We ran PBEsol on LiCaP (P4/nmm) and found that its electron effective mass is 0.20 electron masses.

When Nb₄CN₃ (Pmm2) is calculated with PBEsol, the formation energy is -1.08 eV per atom.

We ran PBEsol on YInN2 (I-42d) and found that its computed band gap is 1.35 eV.

We ran LDA on LiPbIrH₆ (F-43m) and found that its lowest optical phonon at the zone centre (negative if imaginary) is 58.31 cm⁻¹.

When ordered Rb₀.₅Na₀.₅LiS (P4mm) is calculated with optB88-vdW, the hole mass (harmonic mean over directions) is 1.120 m_e.

We ran HSE06 on Ba₂SrZn (Cmm2) and found that its volume is 48.2 Å³ per atom.

We ran HISS on ordered Hg₀.₄Mg₀.₆S₀.₆Te₀.₄ (R3m) and found that its computed smallest direct gap is 0.661 eV and its hole mass (harmonic mean over directions) is 0.297 m_e.

We ran LDA on Os4Al3Si (P4/mmm) (remark: doubtful: it includes the strain energy of another functional's geometry) and found that its formation energy is -0.43 eV per atom.

When Ba₂CuZn (R3m) is calculated with r²SCAN+D3(BJ), the density of states within about 0.2 eV of the Fermi level is 0.861 states/eV per atom and the mean Fermi velocity is 3.796 10⁵ m/s.

When Y₃N₂ (R-3m) is calculated with r²SCAN+D3(BJ), the formation energy is -1.58 eV per atom.

When Sr2AuGa3 (P-6m2) is calculated with HSE06, the density of states within about 0.2 eV of the Fermi level is 0.564 states/eV per atom.

When chalcopyrite LiInTe2 (I-42d) is calculated with PET-OMat-S (machine-learned potential), the volume is 34.1 Å³ per atom.